Simulation summary

rhombohedral CdSnSbBi (R3m) was studied in PBE+SOC, where its theoretical electronic band gap equals 0.00 eV.
Within LDA, monoclinic Ga₇N₂P₃As₂ (Cm) is found to have a theoretical electronic band gap of 0.43 eV.
Within HSE06@PBE, tetragonal ordered Cd₀.₂₅Zn₀.₇₅S₀.₅Te₀.₅ (P4̄m2) (under biaxial strain of +1.6% in the (001) plane, other dimensions fixed) is found to have a theoretical electronic band gap of 1.51 eV.
Within r2SCAN, orthorhombic ZrVSi₂ (Pmn2₁) (+5.4% shear deformation between [001] and [010]) is found to have a theoretical electronic band gap of 0.00 eV.